DFT results

r²SCAN gives the ordered In₀.₄Al₀.₆P₀.₆Sb₀.₄ (112̄0) surface (R3m, #160) (slab thickness = 8.3 Å) a mean nearest-neighbour (NN) spacing of 2.498 Å, a slab thickness between the outermost nuclei of 7.851 Å and a min. internuclear distance of 2.316 Å. GGA-PBEsol predicts that the FeTiSi (010) surface (Pnma, #62) (slab thickness = 7.7 Å) has a mean nearest-neighbour (NN) spacing of 2.324 Å, a slab thickness between the outermost nuclei of 6.133 Å and a min. internuclear distance of 2.244 Å. r²SCAN gives the Sn₂Ge₃C (112̄0) surface (P3m1, #156) (slab thickness = 7.9 Å) a mean nearest-neighbour (NN) spacing of 2.277 Å, a slab thickness between the outermost nuclei of 7.645 Å and a min. internuclear distance of 1.870 Å. r²SCAN predicts that the SnBa₃N (112̄0) surface (P6₃/mmc, #194) (slab thickness = 11.3 Å) has a mean nearest-neighbour (NN) spacing of 2.857 Å, a slab thickness between the outermost nuclei of 11.07 Å and a min. internuclear distance of 2.536 Å. r²SCAN gives the TaZr₂Ge₂ (101) surface (P4/mbm, #127) (slab thickness = 9.9 Å) a mean nearest-neighbour (NN) spacing of 2.655 Å, a slab thickness between the outermost nuclei of 9.205 Å and a min. internuclear distance of 2.535 Å. r²SCAN gives the lacunar spinel GaV₄Se₈ (001) surface (F4̄3m, #216) (slab thickness = 5.0 Å) a mean nearest-neighbour (NN) spacing of 2.417 Å, a slab thickness between the outermost nuclei of 2.987 Å and a min. internuclear distance of 2.388 Å. r²SCAN predicts that the (11-20) surface of RbPdF6 (R-3m) (7.7 Å film) has a mean nearest-neighbour (NN) spacing of 2.002 Å, a slab thickness between the outermost nuclei of 6.467 Å and a min. internuclear distance of 1.869 Å. r²SCAN predicts that the PdPt₄Co (110) surface (P4/mmm, #123) (slab thickness = 7.7 Å) has a mean nearest-neighbour (NN) spacing of 2.647 Å, a slab thickness between the outermost nuclei of 6.006 Å and a min. internuclear distance of 2.551 Å. r²SCAN predicts that the CuCo₆Ti₅ (001) surface (Immm, #71) (slab thickness = 6.0 Å) has a mean nearest-neighbour (NN) spacing of 2.420 Å, a slab thickness between the outermost nuclei of 4.382 Å and a min. internuclear distance of 2.353 Å. r²SCAN gives the ZnIr₄Nb₃ (110) surface (P4/mmm, #123) (slab thickness = 8.1 Å) a mean nearest-neighbour (NN) spacing of 2.649 Å, a slab thickness between the outermost nuclei of 6.941 Å and a min. internuclear distance of 2.570 Å. HSE predicts that the SnSrRb₂Te₄ (001) surface (I4̄2m, #121) (slab thickness = 15.9 Å) has a mean nearest-neighbour (NN) spacing of 3.037 Å, a slab thickness between the outermost nuclei of 15.33 Å and a min. internuclear distance of 2.749 Å. HSE gives the Cd₂MgSTe₂ (112̄0) surface (P3m1, #156) (slab thickness = 4.4 Å) a mean nearest-neighbour (NN) spacing of 2.599 Å, a slab thickness between the outermost nuclei of 2.987 Å and a min. internuclear distance of 2.463 Å. r²SCAN gives the Al₅AgNi₄ (110) surface (P4/mmm, #123) (slab thickness = 8.1 Å) a mean nearest-neighbour (NN) spacing of 2.460 Å, a slab thickness between the outermost nuclei of 6.272 Å and a min. internuclear distance of 2.367 Å. r²SCAN predicts that the In₅Hf₂ (100) surface (P4/mbm, #127) (slab thickness = 15.3 Å) has a mean nearest-neighbour (NN) spacing of 2.990 Å, a slab thickness between the outermost nuclei of 14.48 Å and a min. internuclear distance of 2.839 Å. r²SCAN predicts that the ordered Ba₀.₅Ca₀.₅F (101̄0) surface (R3̄m, #166) (slab thickness = 3.8 Å) has a mean nearest-neighbour (NN) spacing of 2.249 Å, a slab thickness between the outermost nuclei of 4.443 Å and a min. internuclear distance of 2.129 Å. r²SCAN predicts that the Ni₅HfSc₄ (110) surface (P4/mmm, #123) (slab thickness = 8.8 Å) has a mean nearest-neighbour (NN) spacing of 2.568 Å, a slab thickness between the outermost nuclei of 6.902 Å and a min. internuclear distance of 2.508 Å.